Calculated properties

amorphous HfO2 with 6.7 OH per nm², surface Hf atom (bonded to 6 O, and to N of the adsorbate; 3.0 Å below the adsorbate-free surface's top heavy atom) beside reacted Zr(NMe2)4 (turned into C8H25N4Zr (with H from the slab, on Hf and O)), coverage 0.84 per nm² | PBEsol ΔSCF on r²SCAN+rVV10 geometries (remark: its lab check passed, but had no case like this; one small patch, and a learned potential made the glass; its calibration, in a metal, may not carry over; other products may be lower; less sure for a transition metal in a compound) | core-level Hf 4f7/2 binding energy (from the vacuum level of the adsorbate-free surface, calibrated to one measured line) 20.49 eV
a-SiO2 (4.1 OH/nm²), Hf atom (in C8H20HfO4; bonded to 4 O, and to O of the surface) of reacted Hf(OEt)4 (split into C6H15HfO3 (on O) and C2H5O (on Si)), adsorbed at a surface density of 0.34 × 10¹⁴ per cm² | HSE06 ΔSCF on r²SCAN+rVV10 geometries (remark: its lab check passed, but had no case like this; one small patch, and a learned potential made the glass; the surface is metastable, as it has a lower form; its calibration, in a metal, may not carry over; other products may be lower; less sure for a transition metal in a compound) | core-level Hf 4f7/2 binding energy (from the vacuum level of the adsorbate-free surface, calibrated to one measured line) 21.27 eV